Computed values

WC predicts that GeCTe4 in C2 (at 3 GPa) has a D(E) averaged from about 0.4 eV below to about 0.4 eV above EF of 0.383 states/eV per atom.